Computed values

Calculations on orthorhombic MnGdO3(001) (t_film = 10.6 Å) with HSE12 (remark: not the ground state) yield an electron affinity (EA) of 3.40 eV.

Calculations on VZnAgO4(100) in No. 82 (t_film = 12.6 Å) with DFT-PBEsol yield an electron affinity (EA) of 4.95 eV.